First-principles data

α-cristobalite SiO₂(101) surface with 4.9 single silanol groups per nm², C atom (in C8H19N2OW; bonded to 3 H and C; one of 6 alike) of the adsorbed product of the step O-W(NtBu)2(NMe2)* + H2O → O-W(NtBu)2(OH)* + HNMe2 (earlier: W(NtBu)2(NMe2)2 binds at O-H and loses NMe2 as HNMe2), adsorbate coverage of 0.61 per nm²; HSE06 ΔSCF on r2SCAN+rVV10 geometries (remark: its lab check passed, but had no case like this; the product may have lower forms); core-level C 1s binding energy (from the vacuum level of the adsorbate-free surface, calibrated to one measured line): 289.97 eV
Ru(0001)-p(2×2)-O (θ = 1/4, hcp sites), C atom (bonded to 3 H and N; one of 2 alike) of intact adsorbed SiMe3(NMe2), adsorbate coverage of 0.99 per nm²; RPBE ΔSCF on r2SCAN+rVV10 geometries (remark: its lab check passed, but had no case like this); core-level C 1s binding energy (from the Fermi level, calibrated to one measured line): 285.23 eV
am-HfO₂ with a surface OH concentration of 6.7 per nm², C atom (bonded to H and 2 C; one of 5 alike) of intact adsorbed PhSH, adsorbate coverage of 0.84 per nm²; r2SCAN ΔSCF on r2SCAN+rVV10 geometries (remark: its lab check passed, but had no case like this; one small patch, and a learned potential made the glass); core-level C 1s binding energy (from the vacuum level of the adsorbate-free surface, calibrated to one measured line): 289.62 eV
am-Al₂O₃ with a surface OH concentration of 7.2 per nm², C atom (bonded to 3 H and O; one of 4 alike) of intact adsorbed Ti(OMe)4, adsorbate coverage of 0.90 per nm²; HSE06 ΔSCF on r2SCAN+rVV10 geometries (remark: its lab check passed, but had no case like this; one small patch, and a learned potential made the glass; the surface is metastable, as it has a lower form); core-level C 1s binding energy (from the vacuum level of the adsorbate-free surface, calibrated to one measured line): 291.90 eV
adsorbate-free Mo (110) facet, C atom (bonded to 3 H and C; one of 2 alike) of intact adsorbed 3-hexyne, adsorbate coverage of 0.89 per nm²; RPBE ΔSCF on r2SCAN+rVV10 geometries (remark: its lab check passed, but had no case like this); core-level C 1s binding energy (from the Fermi level, calibrated to one measured line): 284.88 eV